Computed values

DFT (r2SCAN) run on rhombohedral GeC (germanium carbide) [#166] finished: volume per atom = 12.3 Å³ per atom
AM05 run on tetragonal Ti-Cu-Al compound Ti4CuAl [#123] finished: theoretical bandgap energy = 0.00 eV
DFT (PBEsol) run on Mn5Pt4Au [P4/mmm], spins ferromagnetic finished: formation enthalpy = -0.17 eV atom⁻¹
hybrid DFT (HSE06) run on YCrO3 [Pnma] (remark: not the ground state) finished: magnetization M = 0.60 μ_B/atom
r2SCAN-L run on tetragonal CuSiP2 [#122] finished: density of states within about 0.2 eV of the Fermi energy = 0.570 states/eV per atom
vdW-DF3-opt2 run on tetragonal strontium nickel silicide (SrNi2Si2) [#139] finished: theoretical bandgap energy = 0.00 eV
DFT (PBEsol) run on orthorhombic Ga6PSb5 [#47], in the unit cell of In6PSb5 (remark: doubtful: the cells may differ in a second way, such as a distortion that only some of them made, so their differences needn't come from the stated change) finished: density of states within about 0.4 eV of the Fermi energy = 0.476 states/eV per atom
PET-OMat-S (machine-learned potential) run on orthorhombic nickel silicide (Ni5Si) [#65] (remark: without LO-TO splitting) finished: ω_max(Γ) = 319 cm-1
DFT (r2SCAN) run on cubic scandium platinum boride (Sc2Pt6B) [#225] finished: crystal density = 15.42 g/cm3, mean nearest-neighbour distance = 2.280 angstrom, lattice constant a = 8.181 angstrom, mean first-shell distance ⟨R⟩ for the Pt site = 2.104 angstrom
PET-OMat-S+D3(BJ) (machine-learned potential) run on rhombohedral Ca4As2HBr [#166] finished: formation enthalpy = -1.26 eV atom⁻¹
PET-MAD-S 1.6 (machine-learned potential) run on triclinic Ag-Al compound Ag7Al [#2] finished: volume per atom = 17.1 Å³ per atom
PET-OMat-S (machine-learned potential) run on Fe3As2O8 [P-1], -1% biaxial strain in the (001) plane finished: volume per atom = 13.2 Å³ per atom